According to r2SCAN+rVV10, a Pca2_1 HfO₂ (001) slab in vacuum (6 cation layers) (polarization along c, 1×2 surface cell, positive and negative polar surfaces bearing 2 OH⁻ and 2 H⁺ respectively, Lu-doped (2 on Hf sites, with 1 O vacancy, per 52 Å² cell), dopants in the surface cation layer on the positive side) (remark: not checked against measurements; includes a lasting rearrangement of the host) has a solution energy (taking up bixbyite Lu2O3 and giving off monoclinic HfO2) of -0.069 eV per Lu.